antipolar orthorhombic (Pbca) HfO2 with Sr on 3.12% of the cation sites and W on 3.12% of the cation sites, stress-free, one quasi-random Hf30SrWO64 cell | r²SCAN+rVV10 | effective number of nearest neighbors of Sr 6.8 | mean interatomic distance from Sr to its bonded neighbors 2.384 Å | effective number of nearest neighbors of Hf 6.8 | mean interatomic distance from Hf to its bonded neighbors 2.133 Å | effective number of nearest neighbors of W 6.5 | mean interatomic distance from W to its bonded neighbors 1.981 Å
Sr-substituted polar orthorhombic Hf$_{0.5}$Zr$_{0.5}$O$_2$ with Sr on 3.12% of cation sites and 1.56% of the O sites vacant to compensate it, clamped to the polar phase's (111) plane at 0% biaxial strain, in its own lowest orientation, one quasi-random Zr16Hf15SrO63 cell | r²SCAN+rVV10 | effective number of nearest neighbors of Sr 6.3 | mean interatomic distance from Sr to its bonded neighbors 2.441 Å | effective number of nearest neighbors of Hf 6.7 | mean interatomic distance from Hf to its bonded neighbors 2.129 Å | effective number of nearest neighbors of Zr 6.6 | mean interatomic distance from Zr to its bonded neighbors 2.143 Å